Simulation summary

* NiRhIO6 (P-31c): r²SCAN nearest-neighbour I–O distance 1.92 Å, nearest-neighbour Rh–O distance 2.01 Å, nearest-neighbour Ni–O distance 2.10 Å
* hexagonal Y3C2Bi (P63/mmc, hexagonal): r²SCAN nearest-neighbour Y–C distance 2.40 Å, nearest-neighbour Y–Bi distance 3.48 Å